Calculated properties

r2SCAN with HSE06 band edges predicts that interstitial Ta in beta-Si3N4 (space group P63/m) has a ZPL for capture of a valence-band hole (initial charge state +1) of 3.12 eV, a lattice relaxation energy for hole capture by the +1 charge state of 0.70 eV, a mean phonon energy E_ph for capture of a hole by the +1 charge state of 84 meV, a classical barrier for nonradiative hole capture in charge state +1 of 2.11 eV, a PL band maximum ħω_max for radiative capture of a VBM hole in charge state +1 of 2.43 eV and a full width at half maximum of the emission band at 300 K for hole capture at charge +1 of 0.59 eV.
r2SCAN with HSE06 band edges predicts that a Cu(Ag) center in AgCu₂PS₄ (space group I4̄2m) has a ZPL for capture of a valence-band hole (initial charge state -2) of 2.12 eV, a lattice relaxation energy for hole capture by the -2 charge state of 0.45 eV, a mean phonon energy E_ph for capture of a hole by the -2 charge state of 31 meV, a classical barrier for nonradiative hole capture in charge state -2 of 1.58 eV, a PL band maximum ħω_max for radiative capture of a VBM hole in charge state -2 of 1.68 eV and a full width at half maximum of the emission band at 300 K for hole capture at charge -2 of 0.38 eV.